Simulation summary

Q: What does optB86b-vdW give for the $\mathrm{N_{C}}$ defect in Nb$_{4}$InC$_{2}$Se (space group No. 187) (12.5% N doping)?
A: The density of states within about 0.4 eV of the Fermi level is 0.475 states/eV per atom.

Task: estimate the DFT-PBEsol result for the (110) surface of half-Heusler TiNiGe (space group F-43m) (7.9 Å film).
Answer: ionization energy 4.16 eV